With r²SCAN, we obtain for a near-interface V_O–H complex for SiO2 on Si0.75Ge0.25(001) pseudomorphically strained to Si (5.6 Å into the amorphous SiO2 from interface 1) (remark: one site in one model; not checked against measurements) an E_b (>0 bound) vs. interstitial H at 5.4 Å in a-SiO2, E_F = E_VBM(Si0.75Ge0.25) of 1.41 eV, a H binding energy (positive if bound) relative to interstitial H 5.4 Å into amorphous SiO2, Fermi level at mid-gap of Si0.75Ge0.25 of 1.35 eV and a binding energy of H relative to an interstitial H 5.4 Å into the amorphous SiO2, E_F at the conduction-band minimum of Si0.75Ge0.25 (positive = bound) of 1.06 eV.